Simulation summary

Compound  Space group  System  Functional  Distance between the Mo-S neighbours that the load stretches most (at 0% shear strain) [Å]  Distance between the Mo-S neighbours that the load stretches most (at 1.4% shear strain) [Å]  Distance between the Mo-S neighbours that the load stretches most (at 2.4% shear strain) [Å]  Distance between the Mo-S neighbours that the load stretches most (at 3% shear strain) [Å]  Distance between the Mo-S neighbours that the load stretches most (at 3.5% shear strain) [Å]  Distance between the Mo-S neighbours that the load stretches most (at 4.4% shear strain) [Å]
hexagonal MoS2  P63/mmc, no. 194  2H, relaxed (pure) shear in the (0001)[1-100] system  r²SCAN+rVV10  2.404  2.404  2.405  2.405  2.405  2.405